cubic CoSi [Fm-3m] was studied in rSCAN (remark: doubtful: it includes the strain energy of another functional's geometry), where its energy relative to the P213 structure equals 755.5 meV/atom.